Sc5Te3 in P63/mcm
functional: DFT-r2SCAN
ρ: 5.54 g/cm³
decomposition energy ΔE$_{d}$ (compound minus competing phases): 110 meV/atom
cohesive energy E$_{c}$: 4.29 eV atom⁻¹
Fermi-level density of states: 0.55 per eV per atom

Cu1 Li2 Sb1 in F$\bar{4}$3m, No. 216
functional: DFT-r2SCAN
calculated band-gap energy: 0.76 eV

Ca1 O4 Sr1 in C2, No. 5, temperature: 600, bands: hse06, doping: 19
functional: Boltzmann transport at a constant relaxation time (r2SCAN's bands fitted to HSE06's, with spin-orbit coupling)
Seebeck coefficient at 600 K and an electron concentration of 10¹⁹ cm⁻³ in the constant relaxation time approximation: -499 μV K⁻¹
electron inertial (conductivity) effective mass at 600 K for n = 10¹⁹ cm⁻³: 1.32 m₀
n-type complexity factor N$_{v}$*K* at 600 K and n = 10¹⁹ cm⁻³: 2.5
(S²σ)_max for electron doping (CRTA, τ = 10 fs, T = 600 K): 31.4 μW/(cm K²)
n-type PF_max (best axis, 600 K, τ = 10 fs): 73.0 μW/(cm K²)
peak σS² along the most favorable axis relative to σS² along the least favorable axis at equal n-type doping (600 K): 8.3

α-SrSiO3 in C2/c
functional: DFT-HSE06
κ$_{L}$ along the highest-κ$_{L}$ direction (HSE06, 300 K): 2.88 W m⁻¹ K⁻¹

Cd1 Se2 Zn1 in P$\bar{4}$m2, No. 115
functional: TASK
TASK-calculated energy separation between the lowest direct gap and the fundamental gap: 0.00 eV

BiFeO4 in I41md
functional: r2SCAN+U
average volume per atom: 12.1 Å^3/atom

N2 Sc1 Ti2 in Immm, No. 71
functional: r2SCAN with the coupling to phonons
electronic specific heat coefficient γ calculated with r2SCAN: 9.98 mJ/(mol K²)

Ba8 Fe8 O21 in P1, No. 1
functional: r2SCAN+U
formation enthalpy: -2.30 eV atom⁻¹

Ge1 Ir2 La2 in C2/c, No. 15
functional: DFT-r2SCAN
net magnetic moment μ: 0.00 μB per atom

Ag2 Sc5 Si8 in Imm2, No. 44
functional: DFT-r2SCAN
formation enthalpy: -0.41 eV atom⁻¹

KVO$_{2}$(SeO$_{4}$)·H$_{2}$O in P2$_{1}$/c, No. 14
functional: DFT-HSE06
calculated band-gap energy: 4.65 eV

N3 Sc1 Ti2 in P$\bar{3}$m1, No. 164, spin-orbit: if heavy
functional: isotropic Eliashberg theory in r2SCAN
isotropic Migdal–Eliashberg critical temperature: 4.9 K

Heusler Co$_{2}$NbSn
functional: DFT-r2SCAN
formation enthalpy: -0.13 eV atom⁻¹

Hg1 Mg2 Se3 in Cc, No. 9
functional: ensemble Monte Carlo (on r2SCAN's valleys corrected by HSE06)
percentage fall in electron velocity from its maximum on doubling the field: 31 %
electron v$_{d}$,max: 1.58 10⁷ cm/s
applied field needed to bring electrons to 90% of their highest drift velocity: 46 kV/cm
μ$_{e}$ along the field (Monte Carlo): 360 cm2/V·s
field strength at which the electron drift velocity v$_{d}$ peaks: 60 kV/cm
mean electron energy ⟨E⟩ (F = 100 kV/cm): 0.665 eV

Ge1 Sc2 Te1 in R$\bar{3}$m, No. 166
functional: DFT-r2SCAN
formation enthalpy: -1.18 eV atom⁻¹

TlSb (thallium antimonide) in C2/m, No. 12, (100) surface
functional: DFT-r2SCAN
specific surface energy: 0.13 J m-2

Rh7Sn in Fm-3m
functional: DFT-r2SCAN
formation enthalpy: -0.13 eV atom⁻¹

Mg6 S1 Se5 in C2/m, No. 12, (131) surface
functional: DFT-r2SCAN
specific surface energy: 0.40 J m-2

Cu4 Mn1 Se4 in I$\bar{4}$2m, No. 121
functional: DFT-r2SCAN
shear modulus μ: 26 GPa
Young's modulus: 69 GPa

Al1 In2 Sb3 in I$\bar{4}$m2, No. 119
functional: r2SCAN+rVV10
phononic thermal conductivity κ$_{ph}$ parallel to the crystallographic a axis at 300 K from the BTE at the r2SCAN level: 13.62 W m⁻¹ K⁻¹
lattice thermal conductivity along the b axis at 300 K (BTE, r2SCAN): 13.62 W m⁻¹ K⁻¹
κ$_{L}$ along c at 300 K (r2SCAN-BTE): 8.02 W m⁻¹ K⁻¹
r2SCAN BTE mean free path Λ$_{50}$ at 50% thermal conductivity accumulation at 300 K: 237.1 nm
isotope-pure κ$_{ph}$ at T = 300 K, averaged over directions (BTE, r2SCAN): 11.82 W m⁻¹ K⁻¹
4-phonon to total scattering rate ratio τ$_{4ph}$⁻¹/τ$_{tot}$⁻¹ for heat-carrying modes at 300 K (r2SCAN with dispersion correction): 20.2 %

Ge2 Sc2 Zn1 in P4/mbm, No. 127, (211) surface
functional: DFT-r2SCAN
E$_{vac}$ − E$_{F}$: 3.98 eV

chalcopyrite copper gallium ditelluride in I$\bar{4}$2d, No. 122
functional: DFT-HSE06
calculated smallest direct gap: 1.32 eV
experiment: band gap 1.24 eV (300 K, p-type)

Co3 Ga1 Ge2 in P6/mmm, No. 191
functional: r2SCAN, from the Fermi surface
mean plasma energy ħω_p: 3.19 eV

Au2 Mg1 O4 in I4$_{1}$/amd, No. 141
functional: r2SCAN+U
net magnetic moment μ: 0.00 μB per atom